Formula	Case	Functional	Result
H-terminated Si(001)-(2×1) apart from the reaction site, with one Ge atom in the nearest equivalent top-layer site not bonded to the reaction site	reaction SiH2Cl2(g) → SiH2Cl* + Cl* (dissociative adsorption) at the two atoms of one dimer (bare Si and bare Si), 2.36 nm² surface cell	r²SCAN+rVV10	d(Si–Si) at the TS (bond formed) 3.02 angstrom; d(Cl–Si) at the TS (bond formed) 2.39 angstrom; TS bond length of the Si–Cl bond that is cleaved 2.17 angstrom; νi(TS), lower bound 60 cm^-1
adsorbate-free 2×1-reconstructed Si(001) surface in a 4-dimer simulation cell	reaction SiH4(g) → SiH3* + H* (dissociative adsorption) at the two atoms of one dimer (bare Si and bare Si), 1.18 nm² surface cell	r²SCAN+rVV10	d(Si–Si) at the TS (bond formed) 2.80 angstrom; d(H–Si) at the TS (bond formed) 1.61 angstrom; TS bond length of the Si–H bond that is cleaved 1.71 angstrom; νi(TS), lower bound 168 cm^-1
clean Si(001)-(2×1) with one subsurface Ga atom just below the reaction site	reaction Si2H6(g) → Si2H5* + H* (dissociative adsorption) at the two atoms of one dimer (bare Si and bare Si), 2.36 nm² surface cell	r²SCAN+rVV10	d(Si–Si) at the TS (bond formed) 2.90 angstrom; d(H–Si) at the TS (bond formed) 1.61 angstrom; TS bond length of the Si–H bond that is cleaved 1.69 angstrom; νi(TS), lower bound 134 cm^-1